compound  system  functional  remark  length of the new Sn-O bond in the product [Å]
amorphous InGaZnO4 with a surface OH density of 6.9 nm⁻²  reaction O-H* + Sn(iPr)(NMe2)3 → O-Sn(iPr)(NMe2)2* + HNMe2 (first ligand exchange), 1.16 nm² cell  r2SCAN+rVV10  one patch of a glass that a learned potential made  1.95